Computed values

With vdW-DF2, we obtain for a neutral vacancy on the magnesium sublattice in monoclinic KMgAuSe2 in P2/c (30-atom cell, chemical potentials of the pure elements) (remark: doubtful: it includes the strain energy of another functional's geometry) an E_form of 3.94 eV.

Calculations on a neutral vacancy on the lithium sublattice in tavorite LiFeSO4F in P-1 (32-atom cell, chemical potentials of the pure elements) with r2SCAN+rVV10 (remark: doubtful: it includes the strain energy of another functional's geometry) yield an E_form of 2.76 eV.

Calculations on a neutral vacancy on the indium sublattice (site 1 of 4) in tetragonal CaLa2In9 in P4/mmm (24-atom cell, chemical potentials of the pure elements) with MS0 (remark: doubtful: it includes the strain energy of another functional's geometry) yield an E_form of 1.03 eV.

With HSE06, we obtain for neutral interstitial platinum in monoclinic Ca3Pt2Ge3 in P21/m (32-atom cell, chemical potentials of the pure elements) (remark: doubtful: it includes the strain energy of another functional's geometry) an E_form of 0.38 eV.

Calculations on a neutral lithium antisite on the niobium site in trigonal LiNbO3 (40-atom cell, chemical potentials of the pure elements) with r²SCAN yield an E_form of 12.45 eV.

Calculations on a neutral vacancy on the barium sublattice in tetragonal BaAu2GaSi in P4/nmm (30-atom cell, chemical potentials of the pure elements) with LDA (remark: doubtful: it includes the strain energy of another functional's geometry) yield an E_form of 3.95 eV.

With PBEsol, we obtain for a neutral vacancy on the zinc sublattice in monoclinic Cd3ZnSSe3 in Pm (32-atom cell, chemical potentials of the pure elements) an E_form of 3.26 eV.

Calculations on a neutral aluminum antisite on the indium site (site 4 of 4) in monoclinic In4AlPAs4 in Cm (30-atom cell, chemical potentials of the pure elements) with vdW-DF-C09 (remark: doubtful: it includes the strain energy of another functional's geometry) yield an E_form of -0.65 eV.